First-principles data

Crystal & Symmetry & Theory & Result \\
\hline
BSH & P2$_1$/m, monoclinic & evGW+BSE & E$_B$ of the lowest-lying direct exciton 0.968 eV; refractive index at λ = 589 nm from the Bethe–Salpeter equation 1.912 \\
CS$_2$ & Cmce, orthorhombic & HSE06+BSE & E$_B$ of the lowest-lying direct exciton 2.968 eV; photon energy of the first optically allowed exciton resonance 3.384 eV \\